{"compound": "hexagonal NaHgP", "space_group": "#186", "method": "PBE", "cell volume per atom [Å^3/atom]": 26}
{"compound": "orthorhombic TiNiSi", "space_group": "Pnma", "system": "-1.5% biaxial strain in the (001) plane", "method": "PBEsol", "calculated bandgap [eV]": 0.0}
{"compound": "GaSb-I", "method": "PW91", "cell volume per atom [Å^3/atom]": 30}
{"compound": "cotunnite-type BaI₂", "system": "+2.25% uniaxial strain along [100], other dimensions held", "method": "PBE", "mean distance to the closest neighbouring atom [Å]": 3.553, "shortest center-to-vertex distance in the Ba coordination polyhedron [Å]": 3.542, "longest Ba bond length in the first coordination shell [Å]": 3.654}